First-principles data

Compound; System; Functional; Remark; Shortest edge of the pseudocubic cell [Å]; Middle edge of the pseudocubic cell [Å]; Longest edge of the pseudocubic cell [Å]
antipolar orthorhombic (Pbca) Hf₀.₅Zr₀.₅O₂ doped with 6.25 cat.% Sn; clamped to the polar phase's (001) plane at -2% biaxial strain, in its own lowest orientation, one quasi-random Hf15Zr15Sn2O64 cell; DFT (PBEsol); not checked against measurements; 4.932; 5.143; 5.236
Hf₀.₂₅Zr₀.₇₅O₂ in the tetragonal P42/nmc structure with Mg replacing 6.25% of the cations, charge-balanced by vacancies on 3.12% of the O sites; stress-free, one quasi-random Zr23Hf7Mg2O62 cell; DFT-LDA; not checked against measurements; 5.023; 5.028; 5.086
Eu-doped m-Hf₀.₅Zr₀.₅O₂ (P21/c), 12.5 cat% Eu, with 3.12% compensating O vacancies; stress-free, one quasi-random Hf14Zr14Eu4O62 cell; DFT (PBEsol); not checked against measurements; 5.168; 5.224; 5.319
noncentrosymmetric orthorhombic Pca2₁ polymorph of ZrO₂; clamped to the polar phase's (101) plane at -1% biaxial strain, in its own lowest orientation; r2SCAN meta-GGA; not checked against measurements; 5.021; 5.094; 5.284
Zn/W co-doped orthorhombic Pbcn Hf₀.₅Zr₀.₅O₂ with 6.25% Zn and 6.25% W on the cation sites; stress-free, one quasi-random Hf14Zr14Zn2W2O64 cell; r2SCAN+rVV10; not checked against measurements; 4.929; 5.180; 5.670
In-substituted Pbca ZrO₂ (antipolar orthorhombic), In/(all cations) = 6.25%, compensating O vacancy site fraction = 1.56%; clamped to the polar phase's (001) plane at -2% biaxial strain, in its own lowest orientation, one quasi-random Zr30In2O63 cell; r2SCAN+rVV10; not checked against measurements; 4.968; 5.164; 5.271
Gd-substituted Pbca Hf₀.₅Zr₀.₅O₂ (antipolar orthorhombic), Gd/(all cations) = 12.5%, compensating O vacancy site fraction = 3.12%; clamped to the polar phase's (111) plane at -2% biaxial strain, in its own lowest orientation, one quasi-random Hf14Zr14Gd4O62 cell; r2SCAN meta-GGA; not checked against measurements; 5.078; 5.124; 5.216
polar orthorhombic (Pca21) HfO₂ with La on 6.25% of the cation sites and Nb on 6.25% of the cation sites; clamped to the polar phase's (001) plane at -2% biaxial strain, in its own lowest orientation, one quasi-random Hf28La2Nb2O64 cell; DFT (PBEsol); not checked against measurements; 4.955; 5.147; 5.273
Gd-doped polar orthorhombic HfO₂ (Pca2₁) with Gd on 12.5% of cation sites and charge-compensating vacancies on 3.12% of O sites; clamped to the polar phase's (001) plane at -2% biaxial strain, in its own lowest orientation, one quasi-random Hf28Gd4O62 cell; r2SCAN meta-GGA; not checked against measurements; 4.976; 5.168; 5.310
monoclinic (P21/c) HfO2 with La on 12.5% of the cation sites and compensating vacancies on 3.12% of the O sites, with the dopants filling adjacent cation planes in turn, normal to the polar phase's c axis; stress-free, Hf28La4O62 cell; DFT (PBEsol); not checked against measurements; 5.149; 5.224; 5.329
monoclinic ZrO₂ (P21/c) alloyed with Ca and W at 3.12% and 3.12% of the metal sites, respectively; stress-free, one quasi-random Zr30CaWO64 cell; HSE06 hybrid DFT; not checked against measurements; 5.155; 5.197; 5.328
monoclinic (P21/c) Hf0.5Zr0.5O2 with Al on 6.25% of the cation sites and Cl on 3.12% of the anion sites; stress-free, one quasi-random Hf15Zr15Al2O62Cl2 cell; DFT (PBEsol); not checked against measurements; 5.124; 5.177; 5.325
antipolar orthorhombic Pbca Hf₀.₅Zr₀.₅O₂ with cation fractions of 3.12% calcium and 3.12% tungsten; stress-free, one quasi-random Hf15Zr15CaWO64 cell; r2SCAN meta-GGA; not checked against measurements; 5.029; 5.086; 5.249
Be-substituted Pbca Hf₀.₅Zr₀.₅O₂ (antipolar orthorhombic), Be/(all cations) = 3.12%, compensating O vacancy site fraction = 1.56%; clamped to the polar phase's (001) plane at -2% biaxial strain, in its own lowest orientation, one quasi-random Zr16Hf15BeO63 cell; r2SCAN+rVV10; not checked against measurements; 4.937; 5.139; 5.253
Hf₀.₂₅Zr₀.₇₅O₂ in the tetragonal P42/nmc structure with Al replacing 12.5% of the cations, charge-balanced by vacancies on 3.12% of the O sites; stress-free, one quasi-random Zr21Hf7Al4O62 cell; HSE06 hybrid DFT; "not checked against measurements; the tetragonal cell is distorted, and is tetragonal only on average"; 5.040; 5.068; 5.152
Gd-substituted Pbca HfO₂ (antipolar orthorhombic), Gd/(all cations) = 6.25%, compensating O vacancy site fraction = 1.56%; clamped to the polar phase's (001) plane at +3% biaxial strain, in its own lowest orientation, one quasi-random Hf30Gd2O63 cell; r2SCAN meta-GGA; not checked against measurements; 4.927; 5.201; 5.425